Computed values

rev-vdW-DF2 gives AlH(N(CH3)2) adsorbed on Al/Cu-terminated η2-CuAl(001) (axes b < c < a) a nearest surface Cu distance from adsorbate Al of 2.60 Å, a shortest Al_ads–Al_surf distance of 2.68 Å, a nearest surface Al distance from adsorbate N of 1.98 Å, an Al–N bond length in the adsorbate of 1.99 Å, a C–N bond length in the adsorbate of 1.49 Å and an Al–H bond length in the adsorbate of 1.61 Å.